Simulation summary

interstitial H in amorphous InGaZnO4 (cooled at 270 K/ps), 168-atom sample no. 5 | HISS + transition-state theory with r2SCAN prefactors (remark: a learned potential made the glass; the activation energy is too high, to judge by measurements; the highest saddle's energy is only estimated) | log10 D (cm²/s) at 100 °C, EF at the CBM, with trapping in charge state -1: -25.5 | log10 D (cm²/s) at 200 °C, EF at the CBM, with trapping in charge state -1: -20.1 | log10 D (cm²/s) at 300 °C, EF at the CBM, with trapping in charge state -1: -16.5 | log10 D (cm²/s) at 400 °C, EF at the CBM, with trapping in charge state -1: -14.0